Calculated properties

Q: What does PBEsol on rescaled r²SCAN geometries give for a freestanding 5.1 nm (0001) film of hexagonal titanium (P6<sub>3</sub>/mmc) (22 atomic layers thick, [1-100] transport direction, T = 300 K) (remark: not checked against measurements; functionals differ widely on its moments)?
A: The ballistic conductance per unit width for a Fermi level shift of -0.2 eV is 39.5 G₀/nm, the ballistic conductance per unit width for a Fermi level shift of -0.1 eV is 40.8 G₀/nm, the ballistic conductance per unit width for a Fermi level shift of +0.1 eV is 52.2 G₀/nm and the ballistic conductance per unit width for a Fermi level shift of +0.2 eV is 67.9 G₀/nm.

Task: estimate the r2SCAN result for S<sub>i</sub> migration in cubic cuprous oxide (Pn-3m) (path: the lowest for long-range travel, charge 0) (remark: an unconfirmed saddle; not checked against measurements).
Answer: activation energy for migration 0.84 eV

Task: estimate the LAK on r²SCAN geometries result for an In atom (neighbours O at 2.09, 2.11, 2.12 and 2.22 Å; nearest metal Zn at 2.99 Å; 1.99 Å from the defect) with the most spin in its sphere at an O vacancy with one H 2.0 Å away (charge 0; as H on metal; the missing O was bonded to 2 In and 2 Zn; the metals nearest to the vacant site are Zn at 1.9 Å, In at 2.0 Å, In at 2.2 Å, Zn at 3.0 Å and Zn at 3.3 Å) in amorphous In-Zn oxide (In:Zn = 1:2) (remark: a learned potential made the glass; it may ionize in a larger cell; this form is never the stable one in HSE06).
Answer: spin-up minus spin-down s-electron count in the atomic PAW sphere 0.050 electrons, l = 1 projected spin population in the atom's PAW augmentation sphere 0.064 electrons and net spin of d character in the atom's projector augmented-wave sphere 0.010 electrons

Task: estimate the harmonic transition-state theory on RPBE//rev-vdW-DF2 result for decomposition of adsorbed CHCHCHC to adsorbed CHCHCH and adsorbed atomic carbon on the Rh(100) surface.
Answer: log10 of the forward rate coefficient in s⁻¹ at 200 °C 5.1, log10 of the forward rate coefficient in s⁻¹ at 300 °C 6.5, log10 of the forward rate coefficient in s⁻¹ at 400 °C 7.4 and base-10 logarithm of the per-site reverse rate constant in s⁻¹ at 300 °C and unit coverages 1.2

Task: estimate the r²SCAN molecular dynamics result for the recoil ejection of Cl from the surface of initially bare cubic TaN(100), then modified (added Cl: 5.2 per nm²) (T = 0 K, cell area A = 0.77 nm², outward recoil ⊥ surface, outermost Cl bound to 1 surface Ta) (remark: not checked against measurements; the fragment may still share charge with the slab where its flight was stopped; r2SCAN probably overstates the slab's magnetism).
Answer: energy threshold for recoil-induced ejection (E<sub>thr</sub>) 4.33 eV and threshold recoil energy divided by the unrelaxed removal energy 0.98

Q: What does r²SCAN+rVV10 give for the band of the symmetric W-O stretch of O bonded to Mo and two W (mixed with the Mo-O stretch of O bonded to Mo and two W; one mode per cell) at the reacting site before the step MoO2Cl* → MoO2* + Cl* (earlier: MoO2Cl2 dissociates at its bond to Cl) on bare W(110) (1.1 nm² cell) (remark: other bonds also changed, which the equation doesn't show)?
A: The mean length of the bonds involved in the stretch is 2.073 Å, the interatomic force constant along the bond axis, from the Cartesian Hessian is 7.1 eV/Å² and the band composition (share of the assigned motion) is 69 %.

Q: What does r2SCAN give for Mg replacing Hf adjacent to a vacancy on the O sublattice (MgHf–VO) in monoclinic hafnium oxide (P2<sub>1</sub>/c) (O site with 3 Hf ligands, mean bond length 2.08 Å, net spin moment 1 μB when the charge is -1 and 0 μB when it is -2, metastable geometry at charge -2) (remark: such energies were too low in their lab check)?
A: The vertical photoionisation energy for electron release from charge state -2 is 1.22 eV.

Q: What does PBEsol on HSE06 geometries give for Ga on Si's site next to Ga on Si's site in alpha-quartz SiO2 (P3221) (charge -1, spin 1/2, about C1 symmetry, nucleus: Si with 4 O at 1.59 to 1.62 Å, 3.4 Å from the atom with the most spin) (remark: the isotropic part lacks core polarization)?
A: The ²⁹Si Fermi contact term is 1.74 MHz and the silicon-29 dipolar hyperfine coupling constant (A∥ − A<sub>iso</sub>)/2 is -0.31 MHz.

Q: What does LAK on r²SCAN geometries give for an O atom (bonded to 1 In, 1 Ga and 1 Zn; 2.88 Å from the defect) at an O vacancy holding two H (charge +2; as one H on metal and a hydroxyl; the missing O was bonded to 1 In and 2 Ga; nearest metals Ga at 1.9 Å, In at 2.1 Å, Ga at 2.5 Å, In at 3.1 Å and Ga at 3.5 Å) in a-In–Ga–Zn–O with cation ratio In:Ga:Zn = 2:3:1 (remark: such values missed their lab check; a learned potential made the glass)?
A: The NQCC C_Q for ¹⁷O is 4.10 MHz.

Q: What does r2SCAN give for Ge diffusion along the coincidence-site-lattice interface between Cu(111) and Ta-terminated WC-structured TaN(0001) (commensurate 4:3 interface supercell, rotated 30°, TaN strained -0.6%/-0.6%) (remark: this method missed its lab check; an idealized interface; may depend on the cell's width)?
A: The migration energy of the Ge interstitial or interstitialcy along [-101] is 0.28 eV and the migration energy of the Ge interstitial or interstitialcy along [1-21] is 0.28 eV.

Q: What does HSE06 (relaxed in HSE06) give for an O vacancy capturing one H in amorphous Ga-Zn-O (Ga:Zn = 5:1) (averaged across sites, E<sub>F</sub> at the CBM, relative to half the O<sub>2</sub> and half the H<sub>2</sub> energies) (remark: a learned potential made the glass; not checked against measurements; at some sites another trap is over 1 eV lower)?
A: The formation energy of the defect in the -1 charge state is 4.24 eV.

Q: What does ωB97M(2) with measured sublimation enthalpies give for the reaction Cu(hfac)(vtms)(g) + 1/2 SiH4(g) → Cu(s) + 1/2 SiH3OC(CF3)(CHC(CF3)(O))(g) + 1/2 Hhfac(g) + vtms(g) (Hhfac: hexafluoroacetylacetone (enol), hfac: hexafluoroacetylacetonate, vtms: vinyltrimethylsilane, SiC5H12) (remark: the same calculation in ωB97M-V missed its lab check)?
A: The reaction enthalpy ΔH at T = 298 K is 0.20 eV.

Q: What does rev-vdW-DF2 give for the reaction iPr-amd* → CH3CH(CH2)NC(CH3)NCH(CH3)CH3* + H* on Ni/Si-terminated NiSi(010) (axes b < a < c) (iPr-amd: N,N'-diisopropylacetamidinate) (remark: not checked against measurements)?
A: The reaction energy for separately adsorbed reactants and products is -0.49 eV.

Task: estimate the HSE06 result for C replacing O adjacent to Nb replacing Zr (CO–NbZr) in monoclinic zirconia (P2<sub>1</sub>/c) (charge -2, spin 1/2, on the O site with 4 Zr at a mean 2.21 Å, about C1 symmetry, nucleus: Zr with 6 O at 2.08 to 2.30 Å and 1 C at 2.15 Å, 3.3 Å from the atom with the most spin) (remark: hardly checked against measurements for such a metal; the isotropic part lacks core polarization).
Answer: axial hyperfine parameter b of ⁹¹Zr (defined by A∥ = a + 2b) 0.42 MHz

Q: What does r²SCAN with HSE06 band edges give for Fe replacing In (FeIn) in cubic ordered In<sub>0.25</sub>Al<sub>0.75</sub>As (P-43m) (atomically ordered alloy, each species in equilibrium with its pure elemental phase) (remark: not checked against measurements)?
A: The E<sub>form</sub> (E<sub>F</sub> at midgap) is 1.50 eV and the defect charge state q (E<sub>F</sub> at midgap) is 0.00 e.

Task: estimate the DD-r²SCAN result for Cu replacing Al (CuAl) in α-alumina (total spin moment of 1 μB in the +1 charge state and 2 μB in the 0 charge state) (remark: such values missed their lab check).
Answer: photon energy of vertical emission on electron capture at charge +1, if radiative 7.53 eV and vertical absorption energy for exciting a valence band electron to the defect at charge +1 2.62 eV

Task: estimate the HSE06 result for interstitial H in the Si<sub>3</sub>N<sub>4</sub>/Si(111) interface region (0.3 Å into Si from interface 1, 1 N bond(s) at q = +1, 1 Si bond(s) at q = -1) (remark: one site in one model; shallow levels aren't counted; its depth differs with its charge).
Answer: Fermi-level-independent charge state within the band gap of Si 1 e

Q: What does r²SCAN+rVV10 give for H-adsorbed Au(100) (θ = 5.9 H/nm², initially adsorbate-free surface) (in-plane supercell area: 1.34 nm2)?
A: The mean Bader charge per added hydrogen atom bonded to 2 Au is -0.07 e and the mean bonded H-Au interatomic distance, added H attached to 2 Au is 1.764 Å.

Q: What does rev-vdW-DF2 give for Ge substituting for one Ti atom 1.3 Å beneath the Si-terminated (021) surface of C49-TiSi<sub>2</sub> (setting a < c < b, Ge not retained on the lattice site) (remark: this method missed its lab check on pure metals; the real surface would probably be partly covered by its own adatoms; a host atom moved far off its site)?
A: The E<sub>sub</sub> (Ge replacing Ti, solid Ge and Ti as references) is 2.55 eV.

Task: estimate the binary-encounter-Bethe (BEB) theory on G0W0 levels//ωB97X-D3(BJ) result for gaseous SiMe3(NiPr2) (name: (diisopropylamino)trimethylsilane) (remark: not checked against measurements).
Answer: total electron ionization cross section at 50 eV 32.0 Å², total electron ionization cross section at 70 eV 33.6 Å², total electron ionization cross section at 100 eV 32.4 Å², total electron ionization cross section at 200 eV 25.2 Å², total electron ionization cross section at 500 eV 14.6 Å² and total electron ionization cross section at 1000 eV 8.79 Å²

Task: estimate the HSE06 result for substitutional Zn on an Hf site near the amorphous HfO<sub>2</sub>/amorphous InGa<sub>3</sub>Zn<sub>2</sub>O<sub>8</sub> interface (d = 1.3 Å from interface 2 into a-HfO<sub>2</sub>, local coordination 6 × O) (remark: one site in one model; not converged with the cell's size; this method missed its lab check).
Answer: defect effective U parameter centered on charge state -1 0.08 eV

Task: estimate the HSE06 on r²SCAN geometries result for cubic SrTiO<sub>3</sub> (Pm-3m) containing 2.1×10²¹ cm⁻³ substitutional Hf on Ti sites (12.5% site fraction) (neutral dopants in a periodic supercell, undoped r2SCAN lattice parameters, without SOC) (remark: not checked against measurements; forms that distort the whole host were lower).
Answer: CB velocity ratio (doped/undoped, corrected for zone folding, at the E<sub>F</sub> expected for 1 e⁻ per dopant) 0.99, spectral weight of the unfolded conduction band at the level corresponding to one electron per dopant 94 %, Hf contribution to the conduction band at the energy reached by filling it with one electron per dopant 3.9 % and replaced-atom character of the undoped conduction band at the energy corresponding to a filling of one electron per dopant 12 %

Q: What does r²SCAN with semicore states give for a Ga atom (bonded to 4 O at 1.84 to 1.91 Å) in amorphous In-Ga-O with In:Ga = 1:2 (quenched sample no. 4, free of defects) (remark: such values missed their lab check; a learned potential made the glass)?
A: The gallium-71 quadrupolar coupling C_Q is 21.0 MHz.

Task: estimate the r²SCAN+rVV10 result for a top Zr atom (originally bonded to 6 F; already out on the surface, 6.4 Å from its lattice site) carrying 2 OiPr (the surface has 2 F fewer) on surface-fluorinated monoclinic ZrO<sub>2</sub>(-111) (F coverage: 18.0 atoms/nm²) (after surface restructuring, in a cell of 1.33 nm²) (remark: includes a rearrangement of the surface; the surface has many rebuilt forms, and lower ones may exist; the surface is metastable, as it has a lower form).
Answer: Bader net atomic charge (NAC) of Zr 2.72 e, net Bader charge of all ligands -1.10 e, Δz of the Zr atom (positive outward) -1.28 Å, minimum Zr-surface bond length 2.13 Å and remaining back-bond count of the Zr atom to the surface 3